Computed values

Within HSE06 on r2SCAN geometries, an O atom (bonded to 2 In and 2 Zn at 2.00 to 2.24 Å) in a-InGaZnO$_4$ (cooling rate 3 K/ps) (defect-free, melt-quenched sample 4) (remark: such values missed their lab check; a learned potential made the glass) is found to have a ¹⁷O quadrupolar coupling constant C_Q of -2.01 MHz.